Calculated properties

diamond-cubic Ge (space group Fd-3m), P on Ge's site next to a vacancy of Ge, at the measured lattice, charge -2, spin 1/2, about Cs symmetry, nucleus: Ge with 4 Ge at 2.45 to 2.49 Å, 4.33 Å from the atom with the most spin, mean of 2 alike | r2SCAN on HSE06 geometries (remark: probably depends on the cell's size; sensitive to the k-mesh; the isotropic part lacks core polarization) | isotropic ⁷³Ge hyperfine constant: -10.3 MHz | ⁷³Ge anisotropic hf coupling A_aniso (A∥ = A_iso + 2A_aniso): -2.16 MHz